compound & case & functional & remark & result \\
\hline
pristine C54 TiSi$_{2}$(001) & As atom (bonded to 3 H, and to Ti of the surface) of intact adsorbed AsH3, 0.64 nm⁻² coverage & RPBE ΔSCF on r²SCAN+rVV10 geometries & not checked against measurements; the thin slab distorts; the surface is metastable, as it has a lower form; at best metastable, as a reacted form is lower & shift in As 3d5/2 core ionisation energy (binding energy plus adsorbate-free surface work function) relative to arsenic attached to 3 H in AsH$_{3}$ gas -2.32 eV \\
gaseous arsenic trichloride (AsCl3) & As atom (bonded to 3 Cl), free molecule & r²SCAN ΔSCF on r²SCAN+rVV10 geometries & its lab check passed, but lacked some of these elements & As 3d5/2 CLS relative to As coordinated to 3 H in an isolated AsH$_{3}$ molecule 2.53 eV; ΔBE_initial(As 3d5/2) vs. As bonded to 3 H in AsH$_{3}$(g) 3.26 eV; screening contribution to the As 3d5/2 binding energy shift with respect to As bound to 3 H atoms in gaseous AsH$_{3}$ -0.73 eV \\
OH/H-terminated GaAs(110) (one OH on each top-layer Ga, one H on each top-layer As) & surface As atom (bonded to H and 3 Ga; 1.6 Å below the surface's top heavy atom; one of 6 alike) & PBEsol ΔSCF on r²SCAN+rVV10 geometries & its lab check passed, but had no case like this; the surface is metastable, as it has a lower form & ΔBE(As 3d5/2) vs. the substrate peak 0.46 eV \\
Ru(0001) (clean surface) & As atom (bonded to 3 Ru of the surface) of reacted AsH3 (split into As (on Ru) and 3 × H (on Ru)), 0.99 nm⁻² coverage & r²SCAN ΔSCF on r²SCAN+rVV10 geometries & not checked against measurements; other products may be lower & shift in As 3d5/2 core ionisation energy (binding energy plus adsorbate-free surface work function) relative to arsenic attached to 3 H in AsH$_{3}$ gas -3.72 eV; initial-state As 3d5/2 binding energy shift (vs. As bound to 3 H in gaseous AsH$_{3}$, work function of the adsorbate-free surface added) 0.63 eV; screening contribution ΔE$_{scr}$ to the As 3d5/2 XPS shift from As with 3 H nearest neighbours in AsH$_{3}$ vapour, after adding the surface's pre-adsorption work function -4.35 eV \\